Ag3AlCoTi3 in #21; DFT-PBEsol; R at 589 nm 57.08 %; RI at 589 nm 3.358; extinction coefficient κ (λ = 589 nm) 3.507; RI at 193 nm 1.623; extinction coefficient κ (λ = 193 nm) 2.195